Calculated properties

SiO₂(101) (α-cristobalite, 4.9 single silanols/nm²), band of the Si-O stretch of OH bonded to Si (mixed with the bend of OH bonded to Si; motion of the slab's own bonds; 5 modes per cell) at the reacting site after the step Ta-O-H* + HfCl4 → Ta-O-HfCl3* + HCl (earlier: TaCl5 binds at O-H and loses Cl as HCl, then H2O replaces the grafted group's Cl with OH, releasing HCl (four times)), 1.6 nm² supercell
functional: rev-vdW-DF2
remark: such values missed their lab check in r2SCAN+rVV10; the product may have lower forms
harmonic freq. (intensity-weighted avg.): 910 cm^-1

bare AlN(10-10), band of the Al-O stretch of O bonded to Al and Mo (mixed with the Mo-O stretch of O bonded to Al and Mo; one mode per cell) at the reacting site after the step MoO2Cl2 → MoO2Cl* + Cl*, 0.9 nm² cell
functional: r2SCAN+rVV10
remark: the product may have lower forms
harmonic vibrational frequency: 668 cm^-1